{"compound": "BeIn2S4", "space_group": "I-42m", "method": "DD-RSH-CAM with spin-orbit coupling", "theoretical Eg^dir − Eg (DD-RSH-CAM) [eV]": 0.00}